Simulation summary

Q: What does HSE06 give for a 2D form of ScAsSe$_2$Te (remark: doubtful)?
A: The ionization energy is 4.8 eV.

Q: What does RPBE give for a 2D form of SnSe$_2$?
A: The ionization energy is 5.8 eV.

Q: What does r2SCAN give for a 2D form of ZnSnTe$_2$ (remark: doubtful)?
A: The ionization energy is 5.9 eV.

Q: What does HSE06 give for a sheet of Hf2Zr2Se4Te3S (+2% uniaxial strain along a shortest lattice vector, other dimensions held) (remark: doubtful: the step to a band edge, which was taken from another method's bands, may not hold here)?
A: The ionization energy is 5.3 eV.